Simulation summary

GGA-PBEsol gives TiNbW₂Al₁₂ (Pmmm) (+1.5% axial strain in the [100] direction) a density of states within about 0.4 eV of the Fermi energy of 0.350 states/eV per atom, an E_strain of 1.639 meV atom⁻¹ and a uniaxial stress (+ tensile, − compressive) of 2.273 GPa. PET-OMat-S (machine-learned potential) predicts that MnCo4MgAl2 (Pmmm) (remark: without LO-TO splitting) has a highest-frequency Γ mode without LO–TO splitting of 399 cm⁻¹. PET-MAD-S 1.6 (machine-learned potential) predicts that InSe (I4/mmm) ((110)-plane biaxial strain: -2%) has a mean atomic volume of 24.2 A^3/atom. PET-OMat-S (machine-learned potential) predicts that Y₂Sn₃Si₂ (C2/m) (remark: without LO-TO splitting) has a highest-frequency Γ mode without LO–TO splitting of 348 cm⁻¹.